DFT results

SiO₂(101) (α-cristobalite, 4.9 single silanols/nm²), band of the Hf-O stretch of OH bonded to Hf (mixed with the bend of OH bonded to Hf; the 2nd highest in wavenumber of 3 such; one mode per cell) at the reacting site before the step Hf-O-H* + SiCl4 → Hf-O-SiCl3* + HCl (earlier: HfCl4 binds at O-H and loses Cl as HCl, then H2O replaces the grafted group's Cl with OH, releasing HCl (three times)), 1.6 nm² cell by r2SCAN+rVV10 (remark: less sure, as it couples to atoms that were held) -> weight of the assigned motion in the band 52 %